Calculated properties

1. rock-salt SSc (space group Fm-3m): DFT (r2SCAN) r2SCAN Fermi-surface spread of the superconducting gap Δk, including any spin-orbit correction 54 %, r2SCAN London penetration depth λL in the clean limit, including any SOC correction 40 nm, clean-limit coherence length (r2SCAN, with any SOC correction) 62 nm, λ⟨ω²⟩ (r2SCAN, with any SOC correction) 327 meV², logarithmic average phonon frequency ω_log in r2SCAN, including any spin-orbit correction 16.0 meV